Simulation summary

* TaSi₂ (tantalum disilicide) (P6₂22), H bound to the Ta vacancy: RPBE on rescaled r2SCAN geometries (remark: not checked against measurements) log10 of the vacancy concentration per host atom required to trap 50% of the H at 100 °C -8.3, log10 of the vacancy concentration per host atom required to trap 50% of the H at 400 °C -5.0, log10 of the vacancy concentration per host atom required to trap 50% of the H at 800 °C -3.4